HISS run on BaCuSn2Ge in I4mm finished: calculated band gap = 0.0 eV
LDA run on moly disilicide in P4/mmm, fixed FeSi2 cell finished: lowest optical phonon at the zone centre (negative if imaginary) = 234.4 cm⁻¹